Crystal; Case; Method; Remark; Result
Mg-Zr co-doped wurtzite GaN with 8.33% Mg and 8.33% Zr on the cation sites; (0001) film at -2% biaxial strain, one quasi-random Ga40Mg4Zr4N48 cell, uniform polarization reversal through the layered hexagonal structure; r²SCAN+rVV10; not checked against measurements; "activation barrier for ferroelectric switching 543.4 meV per formula unit; E_reversed − E_initial (dopants fixed in place) 4.1 meV per formula unit; ½ΔP on switching, c-axis component 135.3 μC/cm²"
wurtzite-type Al0.75Sc0.25N containing Zr at 6.25% of cation sites and charge-balancing cation vacancies at 2.08% of cation sites; (0001) film at -3% biaxial strain, one quasi-random Al32Sc12Zr3N48 cell, uniform polarization reversal through the layered hexagonal structure; r2SCAN meta-GGA; not checked against measurements; "activation barrier for ferroelectric switching 395.7 meV per formula unit; E_reversed − E_initial (dopants fixed in place) 8.9 meV per formula unit; ½ΔP on switching, c-axis component 121.2 μC/cm²"
Na-doped polar orthorhombic HfO2 (Pca2₁) with Na on 6.25% of cation sites and charge-compensating vacancies on 4.69% of O sites; stress-free, one quasi-random Hf30Na2O61 cell, uniform polarization reversal with oxygen crossing the cation planes, through Pbcm; DFT (PBEsol); not checked against measurements; "activation barrier for ferroelectric switching 176.3 meV per formula unit; E_reversed − E_initial (dopants fixed in place) 18.0 meV per formula unit; ½ΔP on switching, c-axis component 67.2 μC/cm²"
polar orthorhombic (Pca21) HfO2 with Sc on 6.25% of the cation sites and compensating vacancies on 1.56% of the O sites; (111) film at 0% biaxial strain, one quasi-random Hf30Sc2O63 cell, uniform polarization reversal through the tetragonal structure; DFT (PBEsol); not checked against measurements; "activation barrier for ferroelectric switching 63.4 meV per formula unit; E_reversed − E_initial (dopants fixed in place) 5.3 meV per formula unit; ½ΔP on switching, c-axis component 50.8 μC/cm²"
cadmium-doped wurtzite ZnO (8.33% of cation sites); (0001) film at +3% biaxial strain, one quasi-random Zn44Cd4O48 cell, uniform polarization reversal through the layered hexagonal structure; DFT-LDA; not checked against measurements; "activation barrier for ferroelectric switching 120.9 meV per formula unit; E_reversed − E_initial (dopants fixed in place) 0.0 meV per formula unit; ½ΔP on switching, c-axis component 72.5 μC/cm²"
Sc-doped polar orthorhombic HfO2 (Pca2₁) with Sc on 12.5% of cation sites and charge-compensating vacancies on 3.12% of O sites; (111) film at -2% biaxial strain, one quasi-random Hf28Sc4O62 cell, lowest unconstrained path found for polarization reversal in 32 formula units; DFT (PBEsol); not checked against measurements; activation barrier for ferroelectric switching 27.3 meV per formula unit
Sr-doped polar orthorhombic HfO2 (Pca2₁) with Sr on 6.25% of cation sites and charge-compensating vacancies on 3.12% of O sites; (111) film at -2% biaxial strain, one quasi-random Hf30Sr2O62 cell, uniform polarization reversal with oxygen crossing the cation planes, through Pbcm; r²SCAN+rVV10; not checked against measurements; "activation barrier for ferroelectric switching 129.3 meV per formula unit; E_reversed − E_initial (dopants fixed in place) -0.7 meV per formula unit; ½ΔP on switching, c-axis component 62.3 μC/cm²; out-of-plane spontaneous polarization 37.1 μC/cm²"
Y-doped polar orthorhombic HfO2 (Pca2₁) with Y on 6.25% of cation sites and charge-compensating vacancies on 1.56% of O sites; (111) film at -3% biaxial strain, one quasi-random Hf30Y2O63 cell, uniform polarization reversal with oxygen crossing the cation planes, through Pbcm; r2SCAN meta-GGA; not checked against measurements; "activation barrier for ferroelectric switching 155.0 meV per formula unit; E_reversed − E_initial (dopants fixed in place) 11.5 meV per formula unit; ½ΔP on switching, c-axis component 67.9 μC/cm²"